Calculated properties

| compound | system | method | mean lattice thermal conductivity at 600 K by the Boltzmann equation in PBEsol [W/(m K)] | lattice thermal conductivity in its worst direction at 600 K by the Boltzmann equation in PBEsol [W/(m K)] | ratio of the best direction's lattice thermal conductivity to the worst's at 600 K by the Boltzmann equation in PBEsol | mean width of the phonons, as a share of their frequency, at 600 K by the Boltzmann equation in PBEsol [%] | share of the lattice thermal conductivity that is tunnelling between modes at 600 K by the Boltzmann equation in PBEsol [%] |
|---|---|---|---|---|---|---|---|
| thorite (ThSiO4) | temperature: 600 | Boltzmann equation in PBEsol | 7.06 | 6.59 | 1.21 | 2.3 | 6 |